First-principles data

Calculations on Fe₂AgNaS₄ (P2₁, No. 4) with r²SCAN yield a shear modulus of 14 GPa and a Young's modulus of 37 GPa.
Calculations on GeV₂O₄ (Fd3̄m, No. 227) with r²SCAN yield a shear modulus of 78 GPa and a Young's modulus of 207 GPa.
With AFQMC on cohesion (with the RPA's size correction), we obtain for Mg2AsN3 (Cmc21) a cohesive energy by AFQMC of 4.14 eV per atom and a share of the cohesive energy that comes from correlation of 50 %.
With r2SCAN+rVV10, we obtain for InC (F4̄3m, No. 216) a volume of 16.8 Å³/atom.